Simulation summary

| formula | space group | functional | result | experimental value |
|---|---|---|---|---|
| cubic barium metastannate | No. 221 | hybrid DFT (HSE06) | mass per unit volume 7.211 g/cc; mean distance to the closest neighbouring atom 2.231 Å; average distance from Sn to its 6 nearest neighbors 2.061 Å | density = 7.24 g/cm³ (cubic, 298 K) |
| La2BiSbO4Te2 | No. 38 | DFT-PBEsol | mass per unit volume 7.654 g/cc; mean distance to the closest neighbouring atom 2.484 Å; lattice constant a 5.663 Å; lattice constant b 5.663 Å; c-axis length 12.55 Å; average distance from Bi to its 4 nearest neighbors 2.392 Å | - |